Pd<sub>2</sub>AgZn in P4/mmm; PBEsol (remark: doubtful); average Fermi velocity: 9.697 10⁵ m/s
Ti<sub>3</sub>Ge in Pm-3m; HISS (remark: doubtful); average Fermi velocity: 3.253 10⁵ m/s
W2RuNi in Pmm2, +1% uniaxial strain along [001]; HSE06; average Fermi velocity: 4.325 10⁵ m/s; energy relative to the unstrained structure: 1.567 meV/atom; longitudinal stress in uniaxial tension (+) or compression (−): 3.694 GPa
Mg<sub>2</sub>ZrPd in P4/mmm; LDA (remark: doubtful); average Fermi velocity: 3.609 10⁵ m/s